| Formula | Space group | Theory | Shear modulus [GPa] | Modulus of elasticity in tension [GPa] |
|---|---|---|---|---|
| CrTe5 (chromium telluride) | P2/m, #10 | r2SCAN+rVV10 | 16 | 44 |
| Sr2MoO5 | Pnma | r2SCAN+rVV10 | 56 | 143 |
| Sc4AgAlSi4 (scandium silver aluminum silicide) | P4/m, #83 | r²SCAN | 75 | 181 |
| Cu2MnGeSe4 | Pmn21 | r²SCAN | 24 | 64 |
| Ru3Al2Ge (ruthenium aluminum germanide) | Cmmm, #65 | r²SCAN | 120 | 307 |
| IrIn24As7Se48 | P1, #1 | r2SCAN+rVV10 | 9 | 25 |
| GdCu5In intermetallic | Pnma, #62 | r²SCAN | 39 | 106 |
| BeMgSi2As4 | I-4, #82 | r2SCAN+rVV10 | 43 | 109 |
| ordered SnTe0.25Se0.75 | Pm, #6 | r2SCAN+rVV10 | 19 | 47 |
| FeCo3 intermetallic | Fm-3m, #225 | r²SCAN | 103 | 264 |
| GdS2H | P21/c, #14 | r2SCAN+rVV10 | 24 | 63 |
| Mg3BeCr8F48 (magnesium beryllium chromium fluoride) | P-1, #2 | r2SCAN+U+rVV10 | 21 | 49 |
| zinc antimonate (ZnSb2O6) | P42/mnm, #136 | r2SCAN+rVV10 | 96 | 248 |
| Ta2Al4C5 | R-3m | r²SCAN | 153 | 374 |
| MgB (magnesium boride) | R-3m, #166 | r²SCAN | 65 | 159 |
| LaGaSe2 (lanthanum gallium selenide) | Cmcm, #63 | r²SCAN | 27 | 71 |
| zinc hexafluorostannate (ZnSnF6) | R-3, #148 | r2SCAN+rVV10 | 30 | 71 |
| CdHg2Te2S | Cc, #9 | r2SCAN+rVV10 | 14 | 38 |
| MnNi7 intermetallic | Fm-3m, #225 | r²SCAN | 104 | 266 |
| Sc2PtSi (scandium platinum silicide) | Amm2, #38 | r²SCAN | 49 | 129 |
| Sc3O4Br | Pmmn, #59 | r²SCAN | 28 | 70 |
| nickel orthotitanate (Ni2TiO4) | Cmmm, #65 | r²SCAN | 76 | 194 |
| Ge3Te4 | R-3m, #166 | r2SCAN+D4 | 6 | 17 |
| NaSnO(AsO4) | C2/c | r2SCAN+rVV10 | 43 | 112 |
| GeVO(PO4) | P-1 | r2SCAN+U | 46 | 101 |
| Sc3Ir2In3 intermetallic | P-62m, #189 | r²SCAN | 47 | 124 |
| Sr2Hf3S8 | C2/m | r²SCAN | 22 | 58 |
| Cs2Sr3Cl8 (cesium strontium chloride) | C2/m, #12 | r²SCAN | 4 | 12 |
| TaTeS | P21/m, #11 | r2SCAN+rVV10 | 22 | 57 |
| Ba3Rh7B2 (barium rhodium boride) | R-3m, #166 | r²SCAN | 42 | 112 |
| Na14AuCd | P4/mmm | r2SCAN+rVV10 | 4 | 10 |
| orthorhombic antiperovskite Ba3SiO | - | r²SCAN | 22 | 56 |